Calculated properties

Crystal  Space group  Case  Theory  Remark  Result
scheelite HfGeO₄  -  Ti incorporated on the Hf sublattice (TiHf), site fraction 1/4  DFT (PBEsol)  -  substitution energy 2.22 eV
Zn₄In₄PO₉  R3m  middle dopant pair  DFT (PBEsol)  doubtful: the reference from which the result counts may be unsound  interaction energy of the pair (negative for attraction) 2.131 eV